First-principles data

r²SCAN+rVV10 gives (0001)-oriented wurtzite AlN between short-circuited titanium-terminated TiN(111) electrodes (8 cation planes thick, rock-salt TiN strained to fit the film, abrupt single-domain model, with 1 N added for each outermost cation at its top interface, polarized toward the top interface, planes counted from the interface that the polarization points away from) (remark: not checked against measurements) a density of states at the Fermi level in cation plane 7 of 0.00063 per eV per cation and a density of states at the Fermi level in cation plane 8 of 0.0049 per eV per cation.
r²SCAN+rVV10 predicts that polar o-phase (Pca21) Hf0.5Zr0.5O2(001) with TiC(110) top and bottom contacts shorted together (8 cation planes thick, ordered alloy, rock-salt TiC strained to fit the film, single domain, polarization counted from cubic fluorite, planes counted from the interface that the polarization points away from) (remark: not checked against measurements; an electrode reconstructed; an interface reacted) has a density of states at the Fermi level in cation plane 7 of 0.011 per eV per cation and a density of states at the Fermi level in cation plane 8 of 0.10 per eV per cation.
r²SCAN+rVV10 predicts that a zero-bias MIM junction of FE Hf0.5Zr0.5O2(001) (Pca2_1) with Mo(110) on both sides (8 cation planes thick, ordered alloy, bcc Mo strained to fit the film, abrupt single-domain model, polarization counted from cubic fluorite, with Hf in place of all the outermost cations at its top interface, polarized away from the top interface, planes counted from the interface that the polarization points away from) (remark: not checked against measurements) has a density of states at the Fermi level in cation plane 7 of 0.0081 per eV per cation and a density of states at the Fermi level in cation plane 8 of 0.15 per eV per cation.
r²SCAN+rVV10 gives an MFM capacitor at V = 0 (film: Pca21 Hf0.5Zr0.5O2 (001), both electrodes: RuO2 (100) with O termination) (8 cation planes thick, ordered alloy, rutile RuO2 strained to fit the film, abrupt single-domain model, polarization counted from cubic fluorite, with 1/2 H added for each outermost cation at its top interface, polarized toward the top interface, planes counted from the interface that the polarization points away from) (remark: not checked against measurements; an electrode reconstructed) a density of states at the Fermi level in cation plane 7 of 0.0016 per eV per cation and a density of states at the Fermi level in cation plane 8 of 0.031 per eV per cation.
r²SCAN+rVV10 gives (0001)-oriented wurtzite Ga0.67Sc0.33N between shorted (110)-oriented molybdenum electrodes (8 cation planes thick, ordered alloy with zigzag chains of the rarer cation, bcc Mo strained to fit the film, single domain, planes counted from the interface that the polarization points away from) (remark: not checked against measurements; the electrode is strained by up to 5.2%; an interface reacted) a density of states at the Fermi level in cation plane 7 of 0.023 per eV per cation and a density of states at the Fermi level in cation plane 8 of 0.069 per eV per cation.
r²SCAN+rVV10 gives (0001)-oriented wurtzite Al0.67Sc0.33N between short-circuited titanium-terminated TiN(111) electrodes (8 cation planes thick, ordered alloy with zigzag chains of the rarer cation, rock-salt TiN strained to fit the film, abrupt single-domain model, polarized from bottom to top, with one N vacancy in the outermost layer at the top interface, one per 55 Å², neutral cell, planes counted from the interface that the polarization points away from) (remark: not checked against measurements; the electrode is strained by up to 5.6%) a density of states at the Fermi level in cation plane 7 of 0.0084 per eV per cation and a density of states at the Fermi level in cation plane 8 of 0.026 per eV per cation.
r²SCAN+rVV10 gives a shorted capacitor of polar (Pca21) HfO2 (001) between Mo(110) electrodes (8 cation planes thick, bcc Mo strained to fit the film, abrupt single-domain model, polarization counted from cubic fluorite, with 1/2 O added and 1/2 H added for each outermost cation at its top interface, polarized away from the top interface, planes counted from the interface that the polarization points away from) (remark: not checked against measurements) a density of states at the Fermi level in cation plane 7 of 0.0060 per eV per cation and a density of states at the Fermi level in cation plane 8 of 0.15 per eV per cation.
r²SCAN+rVV10 predicts that a shorted capacitor of tetragonal (P4mm) BaTiO3 (001) on SrO-ended SrRuO3(001) and under Pt(001) (17 cation planes thick, ending in TiO2, cubic perovskite SrRuO3 and fcc Pt strained to fit the film, abrupt single-domain model, polarized away from the top interface, reached by spontaneous reversal from the opposite polarity, planes counted from the interface that the polarization points away from) (remark: not checked against measurements) has a density of states at the Fermi level in cation plane 7 of 2.9e-05 per eV per cation, a density of states at the Fermi level in cation plane 8 of 3.5e-07 per eV per cation, a density of states at the Fermi level in cation plane 9 of 5.1e-06 per eV per cation, a density of states at the Fermi level in cation plane 10 of 1.9e-07 per eV per cation, a density of states at the Fermi level in cation plane 11 of 3.1e-05 per eV per cation and a density of states at the Fermi level in cation plane 12 of 2e-06 per eV per cation.
r²SCAN+rVV10 gives (0001)-oriented wurtzite Al0.86B0.14N between short-circuited nitrogen-terminated NbN(111) electrodes (8-cation-plane film, zigzag-chain ordered alloy, rock-salt NbN electrodes strained in-plane to match the film, single domain, plane 1 at the interface that P points away from) (remark: not checked against measurements; an electrode reconstructed; an interface reacted) a density of states at the Fermi level in cation plane 7 of 0.0010 per eV per cation and a density of states at the Fermi level in cation plane 8 of 0.0077 per eV per cation.